First-principles data

Within rev-vdW-DF2, CF2* → CF* + F* on W(110) (remark: not checked against measurements) is found to have a ΔrE for separately adsorbed species of -2.46 eV.
Within r2SCAN ΔSCF on r2SCAN+rVV10 geometries, an N atom (in C4H11NSi; bonded to 2 C and Si; accepting an H bond from O) of the adsorbed product of the step O-SiH2(NEt2)* + H → O-SiH(NEt2)* + H2 (earlier: SiH2(NEt2)2 binds at O-H and loses NEt2 as HNEt2) on α-cristobalite SiO2(101) with 4.9 single silanols per nm² (coverage 0.61 per nm²) (remark: not checked against measurements; the product may have lower forms) is found to have a core-level N 1s binding-energy shift (relative to N bonded to 2 C and Si in gaseous SiH2(NEt2)2) of 0.81 eV, an initial-state part of the N 1s shift (relative to N bonded to 2 C and Si in gaseous SiH2(NEt2)2) of 1.60 eV and a final-state (screening) part of the N 1s shift (relative to N bonded to 2 C and Si in gaseous SiH2(NEt2)2) of -0.79 eV.
Interstitial Li diffusion in α-quartz germanium(IV) oxide in P3_121 (path: the lowest for long-range travel along one line, charge +1) was studied in PBEsol (remark: not checked against measurements), where its lowest eigenvalue of the saddle-point elastic dipole tensor relative to the orientation-averaged ground state (positive for lattice expansion) equals -1.2 eV, its middle eigenvalue of ΔP = P_saddle − ⟨P_ground state⟩, with ⟨ ⟩ the average over orientations (positive for lattice expansion) equals -1.0 eV and its largest eigenvalue of ΔPij = Pij(saddle) − ⟨Pij(ground state)⟩ averaged over orientations (positive for lattice expansion) equals 2.3 eV.
the gas-phase reaction CHI3 → CHI2 + I was studied in PBE0-D3(BJ), where its C-I internuclear distance to the outgoing ligand in the undissociated reactant equals 2.129 Å, its total bond order to the leaving ligand (Wiberg-Mayer analysis) equals 0.99, its inverse compliance constant of the breaking bond equals 197 N/m, its Q_Bader(L), L = leaving ligand, reactant geometry equals 0.13 e and its electronic dissociation energy to unrelaxed fragments equals 241 kJ/mol.
Within HSE06 on r2SCAN geometries, a Ga atom (neighbours O at 1.82, 1.83, 1.86 and 1.92 Å; nearest metal In at 2.97 Å; 4.2 Å from the defect) at an O vacancy (charge +1; the missing O was bonded to 1 In, 1 Ga and 1 Zn; nearest metals In at 1.7 Å, Zn at 1.9 Å, Ga at 2.7 Å, Zn at 2.9 Å and Zn at 3.6 Å) in InGaZnO4 (amorphous, low density, 4.75 g/cm³) (remark: not checked against measurements; a learned potential made the glass; this method's Ga and In couplings were 30 to 70% too small in two measured radicals; the isotropic part lacks core polarization; this form is never the stable one in HSE06) is found to have an A_iso(⁶⁹Ga) of 82.0 MHz, a smallest-magnitude principal component of the ⁶⁹Ga HFC tensor of 78.0 MHz, a ⁶⁹Ga hyperfine principal value (intermediate in magnitude) of 78.3 MHz and a ⁶⁹Ga hyperfine principal value (largest in magnitude) of 89.6 MHz.
monoclinic P21/c ZrO2 with uncompensated V_O on 1.56% of the O sites (stress-free, Zr32O63 cell) was studied in r2SCAN+rVV10, where its mean qB(Zr) equals 2.64 e and its mean qB(O) equals -1.34 e.
Within transition-state theory on HSE06-D3(BJ)//r2SCAN+rVV10, the reaction O-H* + ZnEt2 → O-ZnEt* + C2H6 (ZnEt2 = diethylzinc) on amorphous Al2O3 with 7.2 OH per 100 Å² of surface (1.11 nm² cell, gas at 10 Pa) (remark: r2SCAN+rVV10 missed its lab check on sticking probabilities; one patch of a glass that a learned potential made; the slab has a lower form) is found to have an Arrhenius activation energy for reaction from the adsorbed state (250 °C) of 0.42 eV, a log k (base 10, k in s⁻¹) for the surface reaction from the adsorbed state at 250 °C of 8.0, a base-10 logarithm of the reverse rate coefficient in s⁻¹ at 250 °C of -3.4 and a log10 of the reaction probability at 250 °C of -0.1.
Within PBEsol + Landauer transport, the (42-61) twin boundary in hcp Ru (remark: the same calculation in r2SCAN missed its lab check) is found to have a RA of 0.687 fΩ m², a mean reflection coefficient for electrons of 50.3 % and an area-normalised Landauer conductance, G/A of 0.7319 ×10¹⁵ S/m².
An N atom (bonded to 2 C and Ta; N-C 1.44 to 1.45 Å, N-Ta 2.03 Å; one of 4 alike) of gaseous pentakis(dimethylamido)tantalum (Ta(NMe2)5) (isolated molecule) was studied in r2SCAN on r2SCAN+rVV10 geometries, where its ground-state partial charge on N from Bader analysis equals -1.27 e, its net Bader charge of the core-ionized nitrogen atom, core-hole charge included equals -1.20 e and its max–min spread in initial-state N 1s chemical shifts among like atoms equals 0.07 eV.
nitrogen at the coincidence-lattice interface of molybdenum (110) with the titanium-terminated (111) face of TiN (one solute atom per 0.98 nm², matched at 14:13 surface cells, rotated by 0.8°, TiN strained by 0.2% and -2.7%) was studied in PBEsol (remark: the same calculation in r2SCAN missed its lab check; an idealized interface, with no sites tried inside the TiN), where its ΔW_sep per solute atom (Rice-Wang), solute on the Mo fracture surface, negative for embrittlement equals 0.39 eV.
Within HSE06 on r2SCAN+rVV10 geometries, a freestanding (100)-oriented ZrO2 thin film 6 cation layers thick, cut from the ferroelectric orthorhombic Pca2_1 phase (polar axis c, with 2 H2O taken up on each face per 26 Å² cell) (remark: this method missed its lab check; sensitive to the arrangement of H; the k-mesh can miss a band edge) is found to have an average bulk-referenced IP of the two surfaces of 7.02 eV.
Within r2SCAN+rVV10, rs-MgO (16-f.u. supercell, 1 Mg replaced with Be) ((001) film at +1% biaxial strain, space group Cm, pseudocubic axes a ≤ b) (remark: this method missed its lab check; r2SCAN+rVV10 missed a lab check of how strain shifts anatase's soft mode) is found to have a soft phonon frequency for polarization along a of 411 cm-1, a soft-mode frequency along the b axis of 411 cm-1, a frequency of the c-polarised soft phonon of 424 cm-1, a soft-mode fraction of the ionic dielectric constant along a of 0.09, a Δε_soft/ε_ion along b of 0.09 and a fraction of the c-axis ionic permittivity due to the soft mode of 0.13.
Substitutional In on the Ge site (In(Ge)) in GeSi3 in P-4m2 (an ordered alloy, with the pure elements as reservoirs) was studied in rev-vdW-DF2 with HSE06 band edges (remark: not checked against measurements), where its E_form (EF at midgap) equals 1.40 eV and its q minimizing the formation energy E_f(q) at EF = Eg/2 above the VBM equals -1 e.
the aqueous equilibrium [ReO3Cl(H2O)2] + Cl⁻ + H⁺ ⇌ [ReO2Cl2(OH)(H2O)] + H2O was studied in ωB97M-V/SMD//B3LYP-D4 with no outer waters and a literature proton hydration energy (remark: not checked against measurements, and ωB97M-V/SMD's mean absolute error on binding constants is 8.1 log units), where its logarithmic equilibrium constant log K at 25 °C equals -5.9 and its ΔG°_rxn(25 °C) equals 33.9 kJ/mol.
Within optB88-vdW//r2SCAN+rVV10, the reaction Ru(PhEt)(Et-chd) → Ru(PhEt)* + Et-chd* (Ru(PhEt)(Et-chd) = (1-ethyl-1,4-cyclohexadiene)(ethylbenzene)ruthenium) at a full inhibitor layer of acetic acid (bound by AcOH → C2H3O2* + ½ H2; 5.6 per nm²) on clean TiN(100) surface (1.78 nm² cell) (remark: not checked against measurements; a structure isn't fully relaxed; from a constrained structure, not a true saddle; its electronic state is in doubt) is found to have an Ea from the adsorbed state of 4.80 eV.
Within r2SCAN, an O atom (bonded to 2 In and 2 Zn; 2.98 Å from the defect) at interstitial H (charge +1; as a hydroxyl; nearest metals Zn at 2.2 Å, Zn at 2.6 Å, In at 2.6 Å, In at 2.7 Å and In at 2.8 Å) in amorphous 4:2:3 indium-gallium-zinc oxide (remark: not checked against measurements; a learned potential made the glass; without the cell's charged background, about 0.2 eV higher per unit of positive charge; with the core hole its sign may differ) is found to have a ΔEB(O 1s, initial state) with respect to the pristine-film O average of 0.35 eV and an initial-state chemical shift of the O 1s XPS binding energy from the same atom's defect-free value of 0.40 eV.
A complex of a vacancy on the Si sublattice and substitutional P on the Si site (V(Si)–P(Si)) in zincblende SiGe in F-43m (an ordered alloy, charge 0, spin 1/2, about C1 symmetry, nucleus: Ge with 3 Si at 2.40 to 2.41 Å, with the most spin) was studied in r2SCAN on HSE06 geometries (remark: the ground state is unsure; the isotropic part lacks core polarization), where its ⁷³Ge isotropic HF parameter a equals -167 MHz and its ⁷³Ge dipolar hyperfine constant T (A∥ = a_iso + 2T) equals -18.3 MHz.
A free-standing (112) slab, 0.45 nm thick, of tantalum monoarsenide in I4_1md (4 atomic layers, unlike faces with the top one Ta-terminated) was studied in PBEsol on rescaled r2SCAN geometries, where its broadened density of states at the Fermi level (EF in the band gap) equals 0.0715 states/(eV atom).
Within r2SCAN ΔSCF on HSE06 geometries, a Hf atom (bonded to 7 O at 2.08 to 2.29 Å; 4.8 Å into the amorphous HfO2 from the interface) in a stack of a-HfO2/a-InGa3Zn2O8 stack (remark: atoms' shifts narrowly missed their lab check; one small model of the interface; the frozen core made Hf's shifts 21% too large in test molecules) is found to have a Hf 4f BE shift (reference: mean peak position inside the amorphous HfO2 film) of -0.13 eV.
low-k OSG Si-C scission by OH⁻(aq) with N(CH3)4⁺(aq) (cluster model Si(OH)3-CH3) (3 further explicit waters, etchant at 1 mol/L, its parts already together, associative path) was studied in PBE0-D3(BJ)/SMD//B3LYP-D4 (remark: this method missed its lab check), where its relative Gibbs energy of the pre-reactive complex (25 °C, separated reactants as zero) equals -10.3 kJ/mol, its ΔG of TS1 for Si-O bond formation at 25 °C with respect to the separate reactants equals 52.7 kJ/mol, its G(adduct intermediate) − G(separated reactants) at 25 °C equals 33.0 kJ/mol, its relative free energy of TS2 at 25 °C (Si-C cleavage and H transfer, separated reactants taken as zero) equals 120.8 kJ/mol and its ΔG(separated reactants → product complex) at 25 °C equals -94.2 kJ/mol.
the reaction Co(EtCp)2(g) + Al(C2H5)3(g) → CoAl(s) + 2 cyclo[C(CHCH3)CHCHCHCH](g) + 2 C2H4(g) + C2H6(g) + 3/2 H2(g) was studied in ωB97M-V with measured sublimation enthalpies and rev-vdW-DF2's formation energy of the solid (remark: this method missed its lab check), where its ΔH_298K for the reaction equals 1.46 eV.
Within harmonic transition-state theory on optB88-vdW//rev-vdW-DF2, the elementary step *AlBr + *H → *Al + *HBr on the Al-terminated (110) surface of Al3Ti (remark: the same calculation in rev-vdW-DF2 missed its lab check on barriers; only an estimate, as no saddle converged) is found to have a log10 of the forward rate constant in s⁻¹ at 200 °C, per site at unit coverages of -6.0, a log10 of the forward rate constant in s⁻¹ at 300 °C, per site at unit coverages of -2.6, a log10 of the forward rate constant in s⁻¹ at 400 °C, per site at unit coverages of -0.2 and a log10 of the reverse rate constant in s⁻¹ at 300 °C, per site at unit coverages of 10.7.
Si-Si bond cleavage in Si(OH)3-SiH2OH (a cluster model of silicon) by F⁻ in aqueous solution (3 further explicit waters, etchant at 1 mol/L, associative path) was studied in PBE0-D3(BJ)/SMD//B3LYP-D4 (remark: this method missed its lab check; the change with temperature is unreliable; a lower path may exist), where its log10 of the reaction rate per bond in 1/s from the Eyring equation at 80 °C with 1 M etchant equals 1.9.
Within r2SCAN, amorphous indium zinc oxide (2:1 In:Zn) with one O replaced by N (at an O site originally bonded to Zn at 2.09 Å, In at 2.15 Å, In at 2.17 Å, In at 2.21 Å) (remark: a learned potential made the glass; not checked against measurements, and a related check on crystals missed; a single hole may be bound too weakly; one site in one model) is found to have a (+1/0) thermodynamic transition level below the conduction band edge of 0.11 eV and a (+1/0) thermodynamic transition level above the valence band edge of 0.61 eV.
Within scalar-relativistic Hartree-Fock, an isolated neutral K–Os atom pair (lowest electronic state found, relative to the separate atoms) (remark: not checked against measurements) is found to have an interaction potential at an internuclear distance of 0.3 Å of 8288.5 eV, an interaction potential at an internuclear distance of 0.35 Å of 5550.4 eV, an interaction potential at an internuclear distance of 0.4 Å of 3826.4 eV, an interaction potential at an internuclear distance of 0.45 Å of 2690.4 eV, an interaction potential at an internuclear distance of 0.5 Å of 1938.2 eV and an interaction potential at an internuclear distance of 0.6 Å of 1078.4 eV.
Within r2SCAN, the (111) superlattice intrinsic stacking fault in intermetallic Ni3Ga in Pm-3m (with a shift of 1/3[-1-12]) (remark: this method missed its lab check) is found to have a fault energy per unit area of -11.0 mJ/m².
A Zn atom (bonded to 4 O; 3.13 Å from the defect) at an O vacancy holding one H (charge +1; as H on metal; the missing O was bonded to 4 Zn; nearest metals Zn at 1.9 Å, Zn at 2.0 Å, Zn at 2.0 Å, Zn at 2.8 Å and Zn at 3.1 Å) in non-crystalline In-Zn oxide of metal composition In:Zn = 1:5 was studied in r2SCAN (remark: not checked against measurements; a learned potential made the glass; without the cell's charged background, about 0.2 eV higher per unit of positive charge; with the core hole its sign may differ), where its ΔEB(Zn 1s, initial state) with respect to the pristine-film Zn average equals -0.17 eV and its initial-state chemical shift of the Zn 1s XPS binding energy from the same atom's defect-free value equals 0.02 eV.
An O atom (bonded to 3 In and 1 Zn; 2.64 Å from the defect) at interstitial H (charge -1; as H on metal; nearest metals In at 1.8 Å, In at 2.0 Å, Ga at 2.8 Å, In at 3.1 Å and Zn at 3.2 Å) in amorphous 2:2:1 indium-gallium-zinc oxide was studied in r2SCAN (remark: such values missed their lab check; a learned potential made the glass; usually not the lowest form at this charge), where its C_Q (e²qQ/h) of ¹⁷O equals 2.43 MHz and its electric field gradient asymmetry parameter equals 0.88.
One impact of a neutral 50 eV Ar atom on initially clean Si(100)-p(2×2) buckled-dimer surface with F at a coverage of 13.5 × 10¹⁴ cm⁻² (incident at 75° from the normal, on a line that passes 1.42 Å from F 0.9 Å above the top and 1.69 Å from F 0.3 Å above the top, slab at 0 K, depths below the host's highest atom, negative above it) was studied in r2SCAN molecular dynamics (remark: one trajectory, not a mean), where its projectile kinetic energy at 26 fs equals 49.27 eV, its projectile kinetic energy at 30.2 fs equals 49.45 eV, its projectile kinetic energy at 40.5 fs equals 44.69 eV, its projectile kinetic energy at 56.5 fs equals 44.86 eV, its projectile kinetic energy at 87.4 fs equals 44.71 eV and its projectile kinetic energy at 118.2 fs equals 45.11 eV.
Within r2SCAN+rVV10, the reaction In (adatom) + Ga (top layer) → In (top layer) + Ga (adatom) (an adatom's exchange into the top layer) on clean (110) face of GaSb (1.58 nm² cell) (remark: not checked against measurements) is found to have an activation energy of 1.03 eV and a reverse activation barrier Ea(rev) of 0.73 eV.
Within PBEsol + Landauer transport, the CsCl-type RuAl(110) / 4 atomic planes of hcp Ti(0001) / CsCl-type RuAl(110) junction (listed from the bottom up, matched at 6:10:6 surface cells, strained by up to 1.1%, each crystal's close-packed rows turned from the last one's by 19° then 19°) (remark: the same calculation in r2SCAN missed its lab check on sharp joins of pure metals; an idealized interface) is found to have a RA of 3.25 fΩ m², a mean reflection coefficient for electrons of 81.6 % and an area-normalised Landauer conductance, G/A of 0.2511 ×10¹⁵ S/m².
Within r2SCAN-D4//ωB97X-D3(BJ), F⁺ fragment ion production via e⁻ + NbF4 → NbF3 + F⁺ + 2e⁻ in the gas phase (remark: not checked against measurements; a ground state's spin is unsure) is found to have a 0 K thermochemical threshold energy of 23.35 eV.